r2SCAN run on Mo(110)/4H-SiC(0001) interface with Al on the Si site, 1.22×10¹⁴ per cm² (remark: a lone dopant may differ; an idealized interface; this method failed its lab check on Si and Ge) finished: substitutional site energy on the Si site in the interior of 4H-SiC, relative to the main interface site = 1.01 eV, energy of the impurity substituting for Si in the fifth atomic layer of 4H-SiC, relative to the main interface site = 0.62 eV, substitutional site energy on the silicon sublattice, third atomic layer of 4H-SiC, with the main interface site as zero = 0.00 eV, E(Si site, 1st atomic layer of 4H-SiC) − E(main interface site) = 0.18 eV
r2SCAN run on Mo5Si3 on Si(111), with segregated Ge finished: energy per unit interface area = 1.36 J m-2
HSE06 run on Sc in place of Ni at the interface of NiGe(101) on Ge(111), 1.79×10¹⁴ per cm² (remark: another sort of site lies lower; a nearly equal site gives another shift; a lone dopant may differ; an idealized interface; the same calculation in r2SCAN failed its lab check) finished: ΦBn = 0.57 eV, φB,p = 0.18 eV
HSE06 with spin–orbit coupling run on ZnxMg1−xS (x = 0.1875)/Ge heterostructure, (110) orientation, at the in-plane lattice constant of Ge finished: valence band offset (Zn0.1875Mg0.8125S relative to Ge) = -2.979 eV, computed bandgap of Zn0.1875Mg0.8125S = 4.110 eV, computed bandgap of Ge = 0.716 eV
r²SCAN with hybrid band edges run on a-P0.8Hf0.2O2.4/GaN (remark: a learned potential made the glass; this method failed a lab check: barrier for electrons) finished: conduction band discontinuity (barrier for electrons) = 4.826 eV
r²SCAN+rVV10 run on GaP(110) [F-43m]/AlGaAs2(112) [P-4m2] [zincblende (110)] heterojunction, coincidence cell 2 (remark: not checked against measurements) finished: valence band offset (GaP relative to AlGaAs2) = -0.27 eV, conduction band offset (GaP relative to AlGaAs2) = 0.13 eV
r²SCAN+rVV10 run on La2O3(0001) [P-3m1] on ZrN(100) [Fm-3m] (remark: this method missed its lab check) finished: out-of-plane static dielectric constant of the film = 25.1
r2SCAN run on GaN(000-1)–YNi5 interface finished: energy per unit interface area = 1.23 J m-2
r²SCAN+rVV10 with HSE06 band edges run on arsenene/WSTe van der Waals heterostructure finished: conduction band offset (arsenene relative to WSTe) = -0.529 eV
r2SCAN run on Si(111)–Ni3Si interface, with N segregated at the interface finished: energy per unit interface area = 0.38 J m-2
r²SCAN with HSE06 band edges run on InAlAs2(001)–Pt5Ga3 interface (remark: this method failed its lab check) finished: n-type SBH = 0.42 eV, p-type SBH = 0.94 eV
r²SCAN with HSE06 band edges run on GaAs(001)–ZrIr3 interface (remark: this method failed its lab check) finished: n-type SBH = 0.25 eV, p-type SBH = 0.97 eV
r2SCAN run on amorphous Hf0.6Al0.4O1.8 on SiGe (remark: a learned potential made the glass; this method failed its lab check) finished: density of the dielectric = 6.799 g/cm³, relative permittivity of the insulating film at optical frequencies = 3.499
r2SCAN run on crystalline CrMo/a-Al2O3 interface, with 2 interfacial O atoms per nm² (remark: a learned potential made the glass) finished: work function of the separated electrode = 4.759 eV, W_sep (unrelaxed) = 1.952 J m-2
r²SCAN with HSE06 band edges run on TaIr on BeTe(110) (remark: this method failed its lab check) finished: n-type SBH = 1.67 eV, p-type SBH = 0.74 eV
r²SCAN+rVV10 run on Ca3AsN(110) [Pnma] on Pd3P2S8(0001) [P-3m1] finished: work of interfacial separation = 1.14 J m-2, shortest distance across the interface = 2.37 Å, interfacial dipole shift = -2.61 eV
r²SCAN+rVV10 with HSE06 band edges run on RuO2(110) [P4_2/mnm]/Rb2ZnCl4(010) [Pnma] contact (remark: this method failed a lab check: a barrier's change between two metals on one substrate) finished: n-type SBH = 3.20 eV, p-type SBH = 2.77 eV
r²SCAN with HSE06 band edges run on diamond(111)–InP3 interface (remark: this method failed its lab check) finished: n-type SBH = 3.89 eV, p-type SBH = 1.41 eV
r2SCAN run on MoY/a-SiO2 interface (remark: a learned potential made the glass) finished: metal gate effective work function = 3.173 eV, work function of the separated electrode = 2.835 eV, W_sep (unrelaxed) = 2.883 J m-2
r2SCAN run on AlAs(110)–Ni4B3 interface finished: energy per unit interface area = 1.21 J m-2
r²SCAN+rVV10 with HSE06 band edges run on F-43m TiCoSb(110) on P-4m2 AlInP2(100) [zincblende (110)] finished: valence band offset (TiCoSb relative to AlInP2) = 0.93 eV, conduction band offset (TiCoSb relative to AlInP2) = 0.15 eV
r²SCAN with HSE06 band edges run on GaN(10-10)–PtTe2 interface (remark: this method failed its lab check) finished: n-type SBH = 1.41 eV, p-type SBH = 1.74 eV
r²SCAN+rVV10 run on Cu3PSe4(010) [Pmn2_1] on YOF(0001) [R-3m] finished: work of interfacial separation = 0.35 J m-2, shortest distance across the interface = 3.05 Å, interfacial dipole shift = -0.23 eV
r²SCAN with HSE06 band edges run on AlGaAs2(001)–Zr3Ir interface (remark: this method failed its lab check) finished: n-type SBH = 0.68 eV, p-type SBH = 1.06 eV
r²SCAN with HSE06 band edges run on 4H-SiC(000-1)–TiS interface (remark: this method failed its lab check) finished: n-type SBH = 0.72 eV, p-type SBH = 2.42 eV
r2SCAN run on Ge(001)–Pt2Si interface finished: energy per unit interface area = 0.57 J m-2
dielectric-dependent PBE0 run on a-Si0.6Al0.4O1.1N0.47/4H-SiC (remark: a learned potential made the glass) finished: computed Eg of the dielectric = 6.282 eV
r²SCAN+rVV10 run on K(110) on NaF(001) (rock salt structure) (remark: this method failed a lab check: a work of adhesion's change between two substrates) finished: work of separation (WoS) = 0.12 J m-2, work of adhesion (capped at twice the metal surface energy) = 0.12 J m-2, angle of contact = 97 degrees
r²SCAN+rVV10 with HSE06 band edges run on LaRh(010) [Cmcm]/Ca2ZnN2(001) [I4/mmm] contact (remark: this method failed a lab check: a barrier's change between two metals on one substrate) finished: n-type SBH = 0.28 eV, p-type SBH = 1.32 eV
r²SCAN+rVV10 with HSE06 band edges run on Pd(110) [Fm-3m]/SiGe(110) [F-43m] contact (remark: this method failed a lab check: a barrier's change between two metals on one substrate) finished: n-type SBH = 0.78 eV, p-type SBH = 0.23 eV
r2SCAN run on S substituting for Si at the NiSi(001)/Si(001) interface, 0.56×10¹⁴ per cm² (remark: a nearly equal site gives another shift; the contact is strongly strained; the reference site may not be converged; an idealized interface; this method failed its lab check) finished: interface segregation energy E_seg with respect to bulk Si = -2.05 eV, E_seg (relative to bulk NiSi) = -1.76 eV
r²SCAN+rVV10 run on Fddd TiGe2(010) on P63/mmc BN(0001) finished: shortest distance across the interface = 3.40 Å, interfacial dipole shift = 0.41 eV